First-principles data

| Compound | Symmetry | Method | Volume [Å³ per atom] |
|---|---|---|---|
| titanium tantalum silicide TiTa2Si6 | C222, No. 21 | PBEsol | 14 |